* TiV(PO4)2 (R3): r2SCAN+U bulk modulus 142 GPa
* Cr5S8 (C2/m): DFT-r2SCAN bulk modulus 70 GPa
* CaPb3 (Pm-3m): DFT-r2SCAN bulk modulus 42 GPa
* ZnTiNb2O8 (P2): r2SCAN+rVV10 bulk modulus 179 GPa
* Sc5Sb4Te (Immm): r2SCAN+rVV10 bulk modulus 72 GPa
* Y2Ti3O9 (Pnma): r2SCAN+rVV10 bulk modulus 187 GPa
* Ba3In2P4 (C2/c): DFT-r2SCAN bulk modulus 44 GPa
* YNiIn2 (Cmcm): r2SCAN+rVV10 bulk modulus 93 GPa